formula, symmetry, method, E_form [eV atom⁻¹]
Cu₃FeS₄, "I4̄2m, tetragonal", MACE-MPA-0 (machine-learned potential), -0.28